Simulation summary

With r²SCAN, we obtain for Mn₃LiO₆ (space group #141) a shear modulus of 67 GPa and a Young's modulus of 170 GPa.